Calculated properties

crystal & symmetry & functional & result \\
\hline
rhombohedral Hf3NbSe8 & No. 166 & r2SCAN+rVV10 & N_5d(E_F) of Hf in states/(eV·Hf atom) 0.14; N_4d(E_F) of Nb in states/(eV·Nb atom) 1.13; N_4p(E_F) of Se in states/(eV·Se atom) 0.080 \\
TiRuRhSb & I-4m2 & r2SCAN & N_3d(E_F) of Ti in states/(eV·Ti atom) 0.29; N_4d(E_F) of Ru in states/(eV·Ru atom) 0.16; N_4d(E_F) of Rh in states/(eV·Rh atom) 0.17; N_5s(E_F) of Sb in states/(eV·Sb atom) 0.003; N_5p(E_F) of Sb in states/(eV·Sb atom) 0.095 \\
tetragonal NbNi2Ir & No. 123 & r2SCAN & N_4d(E_F) of Nb in states/(eV·Nb atom) 0.58; N_3d(E_F) of Ni in states/(eV·Ni atom) 0.25; N_5d(E_F) of Ir in states/(eV·Ir atom) 0.12 \\
orthorhombic CaAcRhZn & No. 38 & r2SCAN & N_3d(E_F) of Ca in states/(eV·Ca atom) 0.39; N_6d(E_F) of Ac in states/(eV·Ac atom) 0.83; N_5f(E_F) of Ac in states/(eV·Ac atom) 0.15; N_4d(E_F) of Rh in states/(eV·Rh atom) 0.26; N_3d(E_F) of Zn in states/(eV·Zn atom) 0.008 \\
orthorhombic ScNi2Ge & No. 63 & r2SCAN & N_3d(E_F) of Sc in states/(eV·Sc atom) 0.41; N_3d(E_F) of Ni in states/(eV·Ni atom) 0.39; N_4s(E_F) of Ge in states/(eV·Ge atom) 0.019; N_4p(E_F) of Ge in states/(eV·Ge atom) 0.32 \\
Ta2Nb & P-3m1 & r2SCAN & N_5d(E_F) of Ta in states/(eV·Ta atom) 1.01; N_4d(E_F) of Nb in states/(eV·Nb atom) 0.99 \\
Ag5Au4Zn & P-1 & r2SCAN & N_4d(E_F) of Ag in states/(eV·Ag atom) 0.043; N_5d(E_F) of Au in states/(eV·Au atom) 0.079; N_3d(E_F) of Zn in states/(eV·Zn atom) 0.005 \\
orthorhombic Mg2In3Ga & No. 25 & r2SCAN & N_5s(E_F) of In in states/(eV·In atom) 0.081; N_5p(E_F) of In in states/(eV·In atom) 0.47; N_4s(E_F) of Ga in states/(eV·Ga atom) 0.078; N_4p(E_F) of Ga in states/(eV·Ga atom) 0.47 \\
Zn5Ga & Cmmm & r2SCAN & N_3d(E_F) of Zn in states/(eV·Zn atom) 0.010; N_4s(E_F) of Ga in states/(eV·Ga atom) 0.073; N_4p(E_F) of Ga in states/(eV·Ga atom) 0.38 \\
Sc3SiN & Pm-3m & r2SCAN & N_3d(E_F) of Sc in states/(eV·Sc atom) 0.78; N_3p(E_F) of Si in states/(eV·Si atom) 0.13; N_2p(E_F) of N in states/(eV·N atom) 0.048 \\
monoclinic RbAm(NH2)3 & No. 15 & r2SCAN & N_6d(E_F) of Am in states/(eV·Am atom) 0.053; N_5f(E_F) of Am in states/(eV·Am atom) 0.58; N_2p(E_F) of N in states/(eV·N atom) 0.029; N_1s(E_F) of H in states/(eV·H atom) 0.007 \\
B2 TaRu & Pm-3m & r2SCAN & N_5d(E_F) of Ta in states/(eV·Ta atom) 1.04; N_4d(E_F) of Ru in states/(eV·Ru atom) 0.78 \\